| Compound | System | Method | Remark | Result |
|---|---|---|---|---|
| O vacancy with added 2 F near the interface of HfO2/SiO2 on Si0.75Ge0.25(001) strained to Si | in amorphous SiO2, 0.1 Å from interface 1, where SiO2 meets the top (001) surface of Si0.75Ge0.25 | HISS | one site in one model; one charge is only metastable; the same calculation in HSE06 missed its lab check | trap energy ET − EV for the +2/0 transition, with respect to the Si0.75Ge0.25 valence band -0.76 eV; trap energy ET − EV for the +1/0 transition, with respect to the Si0.75Ge0.25 valence band -1.74 eV |
| interstitial H near the SiO2/Si0.75Ge0.25(001) interface, with the Si0.75Ge0.25 strained to Si | 6.8 Å inside Si0.75Ge0.25 from interface 2, neighbours 1 Ge + 1 Si (charge +1) and 1 Si (charge -1) | r²SCAN | one site in one model; a metastable level in HSE06; the same calculation in HSE06 missed its lab check | trap energy ET − EV for the +1/0 transition, with respect to the Si0.75Ge0.25 valence band 0.47 eV |
| H interstitial at the interface of coherently strained Si0.75Ge0.25 on Si(001) | Δz = 1.3 Å into Si from interface 1, 2 Si bonded in the +1 state, 1 Si in the -1 state | HISS | one site in one model; a metastable level in HSE06; the same calculation in HSE06 missed its lab check | trap energy ET − EV for the +1/0 transition, with respect to the Si0.75Ge0.25 valence band 0.90 eV; trap energy ET − EV for the 0/-1 transition, with respect to the Si0.75Ge0.25 valence band 0.64 eV |